ordered In0.25Ga0.75Sb (P3m1), (0001) plane strained biaxially by +3% by PBEsol => V/N 31 Å3/atom
CdZn2Te3 (P3m1), at 2 GPa by PBE => V/N 30 Å3/atom
GaTaO4 (P1) by LDA => V/N 14 Å3/atom
TiTaWAl9 (Fmm2) by PET-OMat-S (machine-learned potential) (remark: without LO-TO splitting) => ω_max(Γ) 392 cm^-1
ordered Mg0.5Zn0.5O (P3m1), ε_biax = -2.25% in the (0001) plane, all other strains zero by PET-OMAD-S (machine-learned potential) => ΔE vs. the undeformed cell 11.89 meV atom⁻¹, mean in-plane normal stress in the tension-positive convention -7.522 GPa
PtCoSi2 (Pmc2_1), -2.4% axial strain in the [100] direction by r2SCAN => DOS near EF (about ±0.2 eV) 0.247 states/eV per atom
TiNiAl2 (I4/mmm) by PBE => a 4.320 Å, c-axis lattice parameter 6.086 Å, density ρ 4.693 g/cc, nearest-neighbor distance averaged over all atoms 2.642 Å
GeTa4C4Sn (P3m1) by MACE-MPA-0 (machine-learned potential) => shear modulus (VRH average) 24.61 GPa, E_VRH 69.36 GPa, elastic stiffness coefficient c11 171.9 GPa, elastic stiffness coefficient c12 134.1 GPa, elastic stiffness coefficient c13 87.75 GPa, elastic stiffness coefficient c33 185.9 GPa
Sr2HfZrO6 (Fm-3m) by PBEsol => ΔEf -3.4 eV per atom
CaMg14Zr (P-6m2) by r2SCAN => DOS near EF (about ±0.4 eV) 0.530 states/eV per atom
PtPdTeSe3 (Pc) by optB88-vdW (remark: doubtful: it relaxed to a cell whose proportions differ from the given one's by over 8%) => V/N 25 Å3/atom
Pb2ZrTiO6 (Pmm2), (001) plane strained biaxially by -1.5% by PBE => ΔE vs. the undeformed cell 1.858 meV atom⁻¹, mean in-plane normal stress in the tension-positive convention -1.266 GPa